DFT results

Task: estimate the one-shot HSE06 on r2SCAN+rVV10 orbitals and geometries result for a free-standing (001) slab of monoclinic (P21/c) ZrO2 with 6 cation layers (ε_xx = ε_yy = +1.5%, clean slab) (remark: this method missed its lab check; the k-mesh can miss a band edge).
Answer: mean bulk-based ionization potential (IP) of the top and bottom surfaces 8.24 eV

Q: What does one-shot HSE06 on r2SCAN+rVV10 orbitals and geometries give for a vacuum-separated HfO2 (100) slab containing 6 cation planes and constructed from the non-centrosymmetric orthorhombic structure (space group Pca2_1) (polar axis along c, 2 O per surface replaced by 2 F each, per 25 Å² cell) (remark: this method missed its lab check; the k-mesh can miss a band edge)?
A: The mean bulk-based ionization potential (IP) of the top and bottom surfaces is 10.21 eV.